- PdAuIn8 (C222): revTPSS (remark: doubtful: it includes the strain energy of another functional's geometry) heat of formation -0.12 eV per atom
- ordered ZnSe0.8Te0.2 (I-4m2): PET-OMat-S (machine-learned potential) heat of formation -0.65 eV per atom